hexagonal Cr₂WMoN₄ in P6̄m2, (112̄0) surface plane, 5.6 Å film | PBEsol+DMFT | maximum dynamically screened moment of a d shell in the paramagnetic state: 1.488 μ_B | largest instantaneous d-shell magnetic moment: 2.428 μ_B | quasiparticle mass enhancement factor m*/m_b: 1.995
rhombohedral Ge₆SiC in R3m, (112̄0) surface plane, 7.6 Å film | HISS (remark: doubtful: this k-mesh is coarse for a metal) | conduction band minimum below the vacuum level: 4.52 eV
tetragonal Rb₄OBr₂ in I4/mmm, (100) surface plane, 8.1 Å film | r2SCAN meta-GGA | conduction band minimum below the vacuum level: 1.37 eV
AgBiCr2O8 in I-4 | HSE06 hybrid DFT | calculated widest DOS gap near the Fermi level E_F: 2.546 eV | calculated energy gap between occupied and unoccupied states: 2.546 eV
trigonal AuPd₂InSn₂ in P3̄m1, (101̄0) surface plane, 11.9 Å film | r2SCAN meta-GGA | work function Φ: 4.43 eV
orthorhombic Ta₄Ni₃ in Cmmm, neutral V(Ta) defect (14-fold site), 28-atom cell, Ni-rich | HSE06 hybrid DFT (remark: doubtful: it includes the strain energy of another functional's geometry) | defect formation enthalpy ΔH_f: 1.86 eV
TiPt4S3Se7 in P3m1, I substituting for S (site 1 of 3), 1 in 9 | HSEsol | density of states N(E) averaged over approximately E_F ± 0.4 eV: 0.193 states/eV per atom
orthorhombic MgSn₂O₃ in Pmmn, two-dimensional crystal, 2 layers | r2SCAN+rVV10 | conduction band minimum below the vacuum level: 2.89 eV
cubic HfFePtAl in F4̄3m, (110) surface plane, 4.4 Å film | r2SCAN meta-GGA | surface energy: 1.76 J/m²
TiAuGa2 in P4/mmm | r2SCAN meta-GGA | lattice constant a: 4.070 Å | unit-cell edge length c: 3.839 Å | density ρ: 10.04 g/cm³ | ⟨d_NN⟩: 2.797 Å | average nearest-neighbor distance around Ga (CN = 12): 2.824 Å
hexagonal Mg₃PtPd₂Ga₃ in P6̄2m, (101̄0) surface plane, 18.0 Å film | GGA-PBEsol | surface energy: 1.32 J/m²
tetragonal VRh in P4/mmm, (110) surface plane, 9.5 Å film | r2SCAN+rVV10 | work function Φ: 4.64 eV
tetragonal TaRuAu in I4mm, Ga(Au) defect, 1 in 9 | TPSS (remark: doubtful: it includes the strain energy of another functional's geometry) | substitution energy: -0.74 eV
trigonal NiBiTe in P3m1, P(Bi) defect, 1 in 9 | GGA-PBEsol | density of states N(E) averaged over approximately E_F ± 0.4 eV: 0.474 states/eV per atom
orthorhombic V₅InB₂ in Immm | MACE-MPA-0 (machine-learned potential) | mean atomic volume: 12.9 Å3/atom
monoclinic CaAl₂O₄ in P2₁/m | DD-r2SCANH | calculated widest DOS gap near the Fermi level E_F: 8.724 eV | calculated energy gap between occupied and unoccupied states: 8.724 eV